DFT results

La4LuSc3O12 in P-1, +2% uniaxial strain along [001], other dimensions held
functional: DFT-HSE06
calculated smallest direct gap: 5.856 eV